DFT results

* RuHfK2O6 in #225: r²SCAN enthalpy of formation -2.20 eV per atom
* CuTeBiSe in #160: HSE06 enthalpy of formation -0.15 eV per atom
* Nb2BiTe3 in #164: rev-vdW-DF2 enthalpy of formation 0.03 eV per atom
* SnTa2Se4 in #44: r²SCAN enthalpy of formation -0.75 eV per atom
* Ti3Sr2O8 in #12: LDA (remark: doubtful: it includes the strain energy of another functional's geometry) enthalpy of formation -3.43 eV per atom
* Mo2Ti4W2Ta in #12: optB88-vdW (remark: doubtful: it includes the strain energy of another functional's geometry) enthalpy of formation -0.07 eV per atom
* NbMn2NiO6 in #1: PBEsol enthalpy of formation -1.74 eV per atom
* PdGaAu2Zr8 in #89: r²SCAN enthalpy of formation -0.45 eV per atom
* ordered Mg0.4Cd0.6Se0.6Te0.4 in #160: LDA (remark: doubtful: it includes the strain energy of another functional's geometry) enthalpy of formation -0.63 eV per atom
* Ge2Sn2SeTe3 in C2/m: PBEsol enthalpy of formation -0.21 eV per atom
* Y6AsS4 in #63: r²SCAN enthalpy of formation -1.99 eV per atom
* TiAu5As in P4/mmm: PET-OMat-S (machine-learned potential) enthalpy of formation -0.06 eV per atom